compound & system & method & remark & m_Ni, magnetic moment of the Ni solute [Bohr magnetons] \\
\hline
Ni at the Σ11 (113)[1-10] symmetric tilt grain boundary in fcc Rh & substituting for Rh, 1.19 solute atoms per nm² & PBEsol & the functionals differ on the solute's moment & 0.00 \\